DFT results

low-density a-InGaZnO₄ (ρ = 4.75 g/cm³), O atom (bonded to 1 In, 1 Ga and 2 Zn; 3.38 Å from the defect) at an O vacancy (charge +2; the missing O was bonded to 1 Ga and 2 Zn; nearest metals Ga at 2.5 Å, Zn at 2.8 Å, Zn at 2.9 Å, In at 3.0 Å and Ga at 3.7 Å) by LAK on r2SCAN geometries (remark: such values missed their lab check; a learned potential made the glass) => NQCC C_Q for ¹⁷O 1.80 MHz